First-principles data

Formula	Space group	Method	Formation enthalpy [eV per atom]
tetragonal Sn2Ag3Ni3	P4mm	DFT-PBEsol	-0.05
cubic ScBa2SbS6	Fm-3m	DFT (LDA)	-1.44